ordered Cd<sub>0.5</sub>Zn<sub>0.5</sub>MnSe<sub>2</sub> (No. 6) by DFT-PBE (remark: not the ground state) → mean distance between the selenium site and the 4 closest atoms 2.574 Å
ordered Cd<sub>0.75</sub>Zn<sub>0.25</sub>Se (No. 8) by DFT-PBE → mean distance between the selenium site and the 4 closest atoms 2.631 Å
Mg<sub>2</sub>Cd<sub>2</sub>CaZnSe<sub>6</sub> (No. 8) by DFT-r2SCAN → mean distance between the selenium site and the 4 closest atoms 2.630 Å
NaHSeO4 (P21/c) by DFT-r2SCAN → mean distance between the selenium site and the 4 closest atoms 1.663 Å
ordered Mg<sub>0.25</sub>Cd<sub>0.25</sub>Zn<sub>0.5</sub>Se (No. 6) by DFT-PBEsol → mean distance between the selenium site and the 4 closest atoms 2.525 Å
CdZn<sub>2</sub>SeTe<sub>2</sub> (No. 8) by DFT-r2SCAN → mean distance between the selenium site and the 4 closest atoms 2.540 Å
ordered Hg<sub>0.25</sub>Zn<sub>0.75</sub>Se (No. 8) by DFT-PBEsol → mean distance between the selenium site and the 4 closest atoms 2.497 Å